First-principles data

* Zr$_2$SeTe$_3$ [P3m1], neutral V$_\text{Te}$ (site 1 of 3), 24-atom supercell, referenced to the pure elements: DFT-LDA (remark: doubtful: it includes the strain energy of another functional's geometry) defect formation energy 1.81 eV
* YAl2N3 [Cmc21], neutral Li interstitial, 36-atom cell, from the pure elements: PET-OMat-S (machine-learned potential) defect formation energy 1.08 eV
* Cd$_5$Zn$_2$SSe$_6$ [R3m], neutral Cd$_\text{Zn}$ (site 2 of 2), 42-atom supercell, referenced to the pure elements: r²SCAN+D3(BJ)-ATM (remark: doubtful: it includes the strain energy of another functional's geometry) defect formation energy -0.04 eV
* SnSi$_2$Ge$_3$ [P3m1], neutral Ge$_\text{Sn}$, 24-atom supercell, referenced to the pure elements: GGA-PBEsol defect formation energy -0.27 eV
* Be2Al3GaO8 [Pm], neutral Al vacancy (site 1 of 3), 42-atom cell, from the pure elements: r2SCAN meta-GGA (remark: doubtful: it includes the strain energy of another functional's geometry) defect formation energy 12.86 eV
* TiMoS$_2$Se$_2$ [P3m1], neutral Se$_\text{S}$ (next to 3 Mo), 24-atom supercell, referenced to the pure elements: RPBE (remark: doubtful: it includes the strain energy of another functional's geometry) defect formation energy 0.21 eV
* WMoB$_4$ [P$\bar{3}$m1], neutral V$_\text{Mo}$, 48-atom supercell, referenced to the pure elements: GGA-PBEsol defect formation energy 3.32 eV
* ZrGe$_5$N$_8$ [R$\bar{3}$m], neutral Zr$_\text{Ge}$ (4-fold site), 28-atom supercell, referenced to the pure elements: SevenNet-l3i5 (machine-learned potential) defect formation energy -2.96 eV
* Sb$_4$AsTe$_4$Br, neutral V$_\text{Te}$ (site 1 of 4) in a sheet, 20-atom supercell, referenced to the pure elements: GGA-PBE (remark: doubtful: it includes the strain energy of another functional's geometry) defect formation energy 0.97 eV
* Mg$_2$Pb$_3$SnS$_6$ [P3m1], neutral V$_\text{Mg}$ (site 1 of 2), 36-atom supercell, referenced to the pure elements: PET-OMAD-S (machine-learned potential) defect formation energy 3.03 eV
* SnSi$_5$Ge$_6$ [Pmm2], neutral V$_\text{Si}$ (site 3 of 3), 24-atom supercell, referenced to the pure elements: MACE-MPA-0 (machine-learned potential) defect formation energy 2.12 eV
* Sc3BiO6 [R3], neutral Sc-on-Bi antisite, 40-atom cell, from the pure elements: GGA-PBE (remark: doubtful: it includes the strain energy of another functional's geometry) defect formation energy -5.94 eV
* Al6N5P [P3m1], neutral N vacancy (site 1 of 5), 36-atom cell, from the pure elements: PET-OMat-S (machine-learned potential) defect formation energy 4.92 eV
* ScGaAl2Se6 [R3], neutral Xe interstitial, 40-atom cell, from the pure elements: r2SCAN meta-GGA defect formation energy 5.53 eV
* SnGe$_7$ [I$\bar{4}$2m], neutral Sn$_\text{Ge}$ (site 2 of 3), tin-rich, 32 atoms/cell: GGA-PBE defect formation energy 0.24 eV
* Zr$_4$CuHg [P4/mmm], neutral V$_\text{Cu}$, 24-atom supercell, referenced to the pure elements: GGA-PBE defect formation energy 1.04 eV
* LuThAl$_6$ [P$\bar{6}$m2], neutral Lu$_\text{Al}$ (12-fold site), 24-atom supercell, referenced to the pure elements: PET-OMat-S (machine-learned potential) defect formation energy 0.90 eV
* LaP$_3$O$_9$ (lanthanum metaphosphate) [C222$_1$], neutral V$_\text{O}$ (site 4 of 5), 26-atom supercell, referenced to the pure elements: PBEsol+D3(BJ) (remark: doubtful: it includes the strain energy of another functional's geometry) defect formation energy 4.32 eV
* Ti2NO [R-3m], neutral B interstitial, 28-atom cell, from the pure elements: GGA-PBEsol defect formation energy 3.19 eV
* BiSbTe$_3$ [Cm], neutral Bi$_\text{Te}$ (site 2 of 9), 40-atom supercell, referenced to the pure elements: SevenNet-0+D3(BJ) (machine-learned potential) defect formation energy 0.65 eV
* NaGdO2 [I41/amd], neutral Gd vacancy, 32-atom cell, from the pure elements: GGA-PBE defect formation energy 11.19 eV
* spinel MgRh$_2$O$_4$ [Fd$\bar{3}$m], neutral V$_\text{Rh}$, 28-atom supercell, referenced to the pure elements: GGA-PBEsol (remark: doubtful: it includes the strain energy of another functional's geometry) defect formation energy 0.99 eV
* InGa7Se7S [P3m1], neutral Se vacancy (site 4 of 7), 48-atom cell, from the pure elements: PBE+D3(BJ) defect formation energy 2.87 eV
* FeB-type hafnium monosilicide, neutral Hf$_\text{i}$, hafnium-rich, 32 atoms/cell: r2SCAN meta-GGA (remark: doubtful) defect formation energy 7.23 eV